Simulation summary

crystal	space group	theory	result
PbHfO<sub>4</sub>	No. 88	r2SCAN+rVV10	crystallographic density D<sub>x</sub> 10.46 g/cm^3; energy above the convex hull of competing phases 45 meV per atom; cohesive energy 5.93 eV atom⁻¹
WSe<sub>2</sub> containing 10^19.6 Nb atoms/cm³, grown at 1100 °C and anion richness 0.3 (0 = anion-poor, 1 = anion-rich)	-	HSE06 defect energies with mass action	decimal logarithm of the hole number density per cubic centimetre 18.76; log10 of the solubility limit in cm⁻³ 21.03; dopant supersaturation -0.931 eV
Si: the Si(001) surface with 1 Ge, 4 O and 1 H added, and 1 Si removed, structure d5b869	-	PBEsol	E<sub>rel</sub> (start = 0) -0.45 eV
KAuH<sub>2</sub>	No. 166	r2SCAN	energy above the convex hull of competing phases 15 meV per atom
InI	No. 225	the study of doping limits (r2SCAN, against HSE06's band edges)	VBM-referenced Fermi energy at the hole-doping limit 0.19 eV
Li<sub>3</sub>TaO<sub>4</sub>	No. 217	r2SCAN	net magnetization 0.00 Bohr magnetons per atom
Ra<sub>7</sub>Ba<sub>25</sub>O<sub>32</sub>	No. 221	HSE06	calculated band gap 3.14 eV
Pt–Si(110) contact with 2 ML of AlP inserted at the interface	-	LDA	energy barrier for electrons 0.940 eV; log10 of the mid-gap state density 13.87 per eV and cm²; separation work 2.05 J/m²